{"compound": "NiSi2", "space_group": "Fm-3m", "system": "+6.75% shear strain between [110] and [001]", "method": "LDA", "min. optical phonon freq. at Γ (imag. as negative) [cm-1]": 284.5}
{"compound": "TiGe", "space_group": "Pnma, No. 62", "method": "HSE06", "min. optical phonon freq. at Γ (imag. as negative) [cm-1]": 101.5}
{"compound": "Sc2InAlN4", "space_group": "P3m1", "system": "on the lattice of Sc2GaAlN4", "method": "PBEsol", "min. optical phonon freq. at Γ (imag. as negative) [cm-1]": 73.70}
{"compound": "Cs2Na2HgSb2", "space_group": "R-3m, No. 166", "system": "at the lattice parameters of Cs2Na2HgAs2", "method": "r²SCAN", "min. optical phonon freq. at Γ (imag. as negative) [cm-1]": 26.35}
{"compound": "Cs2SeI4", "space_group": "I4/mmm", "system": "+2.4% biaxial strain in the (001) plane", "method": "HSE06", "min. optical phonon freq. at Γ (imag. as negative) [cm-1]": 19.12}
{"compound": "CdNi2Ga", "space_group": "P4/mmm, No. 123", "method": "SevenNet-l3i5 (machine-learned potential)", "min. optical phonon freq. at Γ (imag. as negative) [cm-1]": 89.21}
{"compound": "Ru4Al3Si", "space_group": "Pmmm, No. 47", "method": "HSE06", "min. optical phonon freq. at Γ (imag. as negative) [cm-1]": 119.8}
{"compound": "cubic Cs2NaAlF6", "space_group": "Fm-3m", "method": "PBEsol", "min. optical phonon freq. at Γ (imag. as negative) [cm-1]": 81.95}
{"compound": "Rb2NaBaF6", "space_group": "Fm-3m", "method": "HSE06", "min. optical phonon freq. at Γ (imag. as negative) [cm-1]": -240.8}
{"compound": "ScTaO4", "space_group": "P2/c", "system": "on the lattice of ScBiO4", "method": "PBEsol", "min. optical phonon freq. at Γ (imag. as negative) [cm-1]": 91.57, "relative permittivity ε_r (electronic contribution, averaged over directions)": 5.146, "mean long-wavelength refractive index": 2.269}
{"compound": "Cd5SeTe4", "space_group": "R3m, No. 160", "system": "-2% equibiaxial strain in (0001)", "method": "PET-OMat-S (machine-learned potential)", "min. optical phonon freq. at Γ (imag. as negative) [cm-1]": 20.33}
{"compound": "Cs3ClI2", "space_group": "P-3m1, No. 164", "method": "MACE-MPA-0 (machine-learned potential)", "min. optical phonon freq. at Γ (imag. as negative) [cm-1]": 28.26}
{"compound": "LaHBrI", "space_group": "R3m", "system": "at 1 GPa", "method": "HSE06+D3", "min. optical phonon freq. at Γ (imag. as negative) [cm-1]": 84.37}
{"compound": "TiZr3SeTe7", "space_group": "Pm, No. 6", "method": "rVV10", "min. optical phonon freq. at Γ (imag. as negative) [cm-1]": 24.97}
{"compound": "KBaBO3", "space_group": "C2/m", "method": "SevenNet-0 (machine-learned potential)", "min. optical phonon freq. at Γ (imag. as negative) [cm-1]": 48.23}
{"compound": "SnSTe", "space_group": "I212121, No. 24", "method": "HSE06", "min. optical phonon freq. at Γ (imag. as negative) [cm-1]": 19.34}